We ran HSE06 on r²SCAN+rVV10 geometries on O-deficient, Mg-doped monoclinic HfO$_2$ (P21/c), 3.12% of cation sites holding Mg and 1.56% of O sites empty for charge neutrality (-1% biaxial strain relative to the polar phase's (001) plane, lowest-energy orientation for this phase, one Hf$_{31}$MgO$_{63}$ SQS cell) (remark: not checked against measurements) and found that its relative energy (polar Pca2_1 film = 0) is -54.8 meV per formula unit. When o-HfO$_2$ (Pca2₁, polar) (lattice-matched to the polar phase's (101) plane under +2% biaxial strain, in its own preferred orientation by energy) is calculated with HSE06 on r²SCAN+rVV10 geometries (remark: not checked against measurements), the relative energy (polar Pca2_1 film = 0) is 0.0 meV per formula unit. When Si-doped antipolar orthorhombic Pbca ZrO$_2$ with 6.25% of the cation sites occupied by Si (-3% biaxial strain relative to the polar phase's (001) plane, lowest-energy orientation for this phase, one Zr$_{30}$Si$_2$O$_{64}$ SQS cell) is calculated with r²SCAN+rVV10 (remark: not checked against measurements), the relative energy (polar Pca2_1 film = 0) is -21.4 meV per formula unit. We ran PBEsol on Ca-substituted Pbca ZrO$_2$ (antipolar orthorhombic), Ca/(all cations) = 3.12%, compensating O vacancy site fraction = 1.56% (-1% biaxial strain relative to the polar phase's (001) plane, lowest-energy orientation for this phase, one Zr$_{31}$CaO$_{63}$ SQS cell) (remark: not checked against measurements) and found that its relative energy (polar Pca2_1 film = 0) is -14.0 meV per formula unit. We ran PBEsol on Ce-doped Pbcn HfO$_2$ (6.25 cat.% Ce) (+3% biaxial strain relative to the polar phase's (111) plane, lowest-energy orientation for this phase, one Hf$_{30}$Ce$_2$O$_{64}$ SQS cell) (remark: not checked against measurements) and found that its relative energy (polar Pca2_1 film = 0) is 27.4 meV per formula unit. We ran r2SCAN on scandium-doped ZrO$_2$ in the polar Pca2_1 phase, Sc on 6.25% of cation sites with compensating V_O on 1.56% of O sites (0% biaxial strain relative to the polar phase's (001) plane, lowest-energy orientation for this phase, one Zr$_{30}$Sc$_2$O$_{63}$ SQS cell) (remark: not checked against measurements) and found that its relative energy (polar Pca2_1 film = 0) is 0.0 meV per formula unit. We ran HSE06 on r²SCAN+rVV10 geometries on P42/nmc tetragonal ZrO$_2$, Al on 6.25% of cation sites, compensating O vacancies on 1.56% of O sites (+1% biaxial strain relative to the polar phase's (111) plane, lowest-energy orientation for this phase, one Zr$_{30}$Al$_2$O$_{63}$ SQS cell) (remark: the same calculation in r2SCAN+rVV10 missed its lab check) and found that its relative energy (polar Pca2_1 film = 0) is 9.3 meV per formula unit. When antipolar orthorhombic (Pbca) HfO2 with Sr on 3.12% of the cation sites and compensating vacancies on 1.56% of the O sites (clamped to the polar phase's (001) plane at +1% biaxial strain, in its own lowest orientation, one quasi-random Hf31SrO63 cell) is calculated with LDA (remark: not checked against measurements), the relative energy (polar Pca2_1 film = 0) is -22.5 meV per formula unit.